When CoFe [P-6m2] is calculated with DFT-PBEsol (remark: not the ground state), the N(E) within ~0.2 eV of E<sub>F</sub> is 1.455 states/eV per atom, the average Fermi velocity is 2.325 10⁵ m/s, the electron spin polarization in an energy window around E<sub>F</sub> is -70.22 % and the maximum spin magnetic moment on a single atom is 2.469 Bohr magnetons. Measurements on CoFe (Pm-3m) find an ordered moment of 2.8 μB (for Fe, ordered alloy, approximate, neutron diffraction and magnetization). When m-HfO<sub>2</sub> is calculated with MACE-MPA-0+D3(BJ) (machine-learned potential), the formation energy is -3.80 eV atom⁻¹. As measured, HfO2 (P21/c) has a formation enthalpy of -1145 kJ/mol (monoclinic).